DFT results

Calculations on an aluminum dopant on an indium site paired with a silicon dopant on an indium site in bixbyite indium sesquioxide (charge +1, C1 symmetry, local vibrational mode: the 3rd highest of 8 found about its light atoms, mainly a stretch of O-Si) with r2SCAN meta-GGA (remark: its lab check passed, but had no case like this; the structure may be metastable in r2SCAN; the defect has a further local mode, which wasn't calculated) yield a harmonic vibrational frequency shift on substituting ³⁰Si for the defect's ²⁸Si of -7.5 cm⁻¹ and a ¹⁶O → ¹⁸O isotope shift of the harmonic frequency for an O atom 1.70 Å from the defect Si atom of -26.8 cm⁻¹.
Calculations on Ge on Y's site next to Si on Y's site in cubic Y2O3 [Ia-3] (charge -2, C1 symmetry, local vibrational mode: the 2nd highest of 3, mainly a stretch of O-Si) with r2SCAN meta-GGA (remark: its lab check passed, but had no case like this) yield a harmonic vibrational frequency shift on substituting ³⁰Si for the defect's ²⁸Si of -9.3 cm⁻¹ and a ¹⁶O → ¹⁸O isotope shift of the harmonic frequency for an O atom 1.69 Å from the defect Si atom of -19.8 cm⁻¹.
Calculations on carbon on the silicon site paired with a vanadium dopant on a silicon site in 4H-carborundum [P6_3mc, no. 186] (4H polytype, charge -1, C1 symmetry, local vibrational mode: the 2nd highest of 5 found about its light atoms, mostly of atoms other than the defect's C, in a phonon gap) with r2SCAN meta-GGA (remark: its lab check passed, but had no case like this; the defect has a further local mode, which wasn't calculated) yield a ¹²C→¹³C isotope shift of the harmonic frequency for the defect's C atom of -1.2 cm⁻¹.
Calculations on Si on Ga's site next to Zn on Ga's site in wurtzite GaN [P63mc] (charge 0, C1 symmetry, local vibrational mode: the highest of 8, mainly a stretch of N-Si) with r2SCAN meta-GGA yield a harmonic vibrational frequency shift on substituting ³⁰Si for the defect's ²⁸Si of -6.4 cm⁻¹ and a harmonic wavenumber shift Δν for ¹⁵N-for-¹⁴N substitution at one nitrogen atom 1.74 Å from the defect's silicon of -18.1 cm⁻¹.
Calculations on a carbon dopant on an oxygen site paired with a gallium dopant on a zirconium site in m-zirconium oxide (charge +2, at a 3-fold site of O, C1 symmetry, local vibrational mode: the highest of 2) with r2SCAN meta-GGA (remark: its lab check passed, but had no case like this) yield a ¹²C→¹³C isotope shift of the harmonic frequency for the defect's C atom of -29.9 cm⁻¹ and a ¹⁶O → ¹⁸O isotope shift of the harmonic frequency for an O atom 1.34 Å from the defect C atom of -13.9 cm⁻¹.
Calculations on a carbon substitutional paired with an antimony substitutional in germanium-I (at the measured lattice, charge +1, C3v symmetry, local vibrational mode: the 2nd highest of 2) with r2SCAN meta-GGA yield a ¹²C→¹³C isotope shift of the harmonic frequency for the defect's C atom of -18.3 cm⁻¹.
With r2SCAN meta-GGA, we obtain for a silicon dopant on an indium site paired with a hydrogen interstitial defect in CuAu-I ordered In0.5Ga0.5As [P-4m2, no. 115] (In and Ga in alternate (001) planes (the real alloy is mostly random), charge 0, Cs symmetry, local vibrational mode: the 2nd highest of 5, a bend or wag of H across its bond to Si) a H→D isotope shift of the defect's harmonic vibrational frequency of -257.5 cm⁻¹ and a harmonic isotopic frequency ratio ω_H/ωD (D substituted for the H atom of the defect) of 1.406.